1. NaBeAs (P6₃/mmc), +2% (101̄0) biaxial strain, out-of-plane dimension fixed: HSE12s calculated energy band gap 1.9 eV
2. RhSn₂ (Fm3̄m): DFT (r2SCAN) formation enthalpy -0.4 eV/atom
3. Ag₂AuAl (P4/mmm): EAM (force field) (remark: doubtful: it relaxed to a cell whose proportions differ from the given one's by over 8%) K0 118 GPa
4. HfTiZr4Si4 (P4/m), +2% biaxial strain in the (001) plane: DFT (r2SCAN) unit-cell edge length a 7.103 angstrom, cell length c 3.661 angstrom, density 6.325 g/cm³, average nearest-neighbor distance 2.653 angstrom, shortest bond length from Ti to its first coordination sphere 2.799 angstrom, maximum first-shell Ti–neighbour separation r_max 2.799 angstrom
5. Hf₅Au₃ (P4/mmm): r2SCAN+rVV10 (remark: doubtful: it includes the strain energy of another functional's geometry) formation enthalpy -0.5 eV/atom
6. BaAu₃Ga (I4mm): DFT (PBEsol) average DOS within approximately ±0.2 eV of the Fermi level 0.459 states/eV per atom
7. ReRh₅Ni₂ (I4/mmm), P = 16 GPa: DFT (PBEsol) average DOS within approximately ±0.2 eV of the Fermi level 1.168 states/eV per atom, largest single-site spin moment (m_max) 0.000 Bohr magnetons
8. MnCr2GeS6 (R3), R3 order with 75% unlike pairs: DFT (r2SCAN) average DOS within approximately ±0.4 eV of the Fermi level 0.289 states/eV per atom, spin polarisation near the Fermi level 29.53 %, largest single-site spin moment (m_max) 4.205 Bohr magnetons, total energy minus that of the R3 configuration in which 100% of pairs are unlike 1.069 meV per atom
9. Hf₆Ga₂C (P4/mmm): DFT (r2SCAN) optical reflectivity at a wavelength of 589 nm 49.28 %, n(589 nm) 3.793, n(193 nm) 1.668, optical constant k at λ = 193 nm 2.370
10. SrNi₂GaAl (I4̄m2): r2SCAN+rVV10 calculated energy band gap 0.0 eV
11. AgBSi₄N₄ (P4̄3m): DFT (PBEsol) effective mass of electrons 0.48 m₀
12. In₅N₃As₂ (C2): PET-OMat-S (machine-learned potential) arithmetic mean of the Voigt and Reuss shear moduli 35.94 GPa, E_Hill 93.93 GPa, Hill-averaged Poisson ratio 0.307, Vickers hardness (empirical model) 5.427 GPa, polycrystalline P-wave velocity 4.557 km s⁻¹, aggregate shear-wave velocity VS 2.406 km s⁻¹